DFT results

The (100) surface of NiS2 (Pnnm) (4.5 Å film) was studied in PBEsol, where its mean density of states in a window of roughly ±0.2 eV centred on E<sub>F</sub> equals 0.737 states/eV per atom.
Within r2SCAN+SOC, a neutral Zr monovacancy in tetragonal yttrium zirconium antimonide (YZrSb) (No. 139) (30-atom simulation cell, with respect to the elemental phases) (remark: doubtful: it includes the strain energy of another functional's geometry) is found to have a formation energy of 1.29 eV.